DFT results

| Formula | Symmetry | Functional | Remark | Result |
|---|---|---|---|---|
| tetragonal Co2Pt2CuAl | P4mm | EAM (force field) | doubtful: it relaxed to a cell whose proportions differ from the given one's by over 8% | softest optical mode frequency at q = 0 (negative if unstable) 61.49 cm^-1 |
| orthorhombic Ge2Sc | Fmmm | DFT-PBEsol | - | atomic volume 18.0 Å^3/atom |